Calculated properties

optB88-vdW//rev-vdW-DF2 run on the reaction CH3NCH2* → CH3NCH* + H* on Mo(111) (remark: the same calculation in rev-vdW-DF2 missed its lab check) finished: activation barrier from the adsorbed reactant = 0.55 eV, energy of the transition state relative to the gas-phase reactant = -1.73 eV
DFT-r2SCAN run on melt-quenched amorphous InGaZnO₄ (quench rate 270 K/ps), O atom (bonded to 2 In and 1 Ga; 2.64 Å from the defect) at interstitial H (charge +1; as a hydroxyl; nearest metals Zn at 2.6 Å, Zn at 2.6 Å, Zn at 2.7 Å, In at 2.9 Å and Ga at 3.1 Å) (remark: such values missed their lab check; a learned potential made the glass) finished: quadrupole coupling C_Q of ¹⁷O = 5.03 MHz, field-gradient asymmetry η = 0.80
ωB97M-V without VV10//ωB97X-D3(BJ) run on gaseous Re(OH)3, name: trihydroxorhenium finished: dipole moment = 1.14 D
PBEsol ΔSCF on HSE06 geometries run on pseudomorphic Ge on Si(001), Si atom (bonded to 2 Si at 2.35 Å and 2 Ge at 2.38 Å; 0.7 Å into the Si from the interface) in a stack (remark: atoms' shifts narrowly missed their lab check; one small model of the interface; the frozen core made Si's shifts 12% too large in test molecules) finished: core-level Si 2p binding-energy shift (relative to the mean line inside the Si) = 0.02 eV, initial-state part of the Si 2p shift (relative to the mean line inside the Si) = 0.09 eV, final-state (screening) part of the Si 2p shift (relative to the mean line inside the Si) = -0.07 eV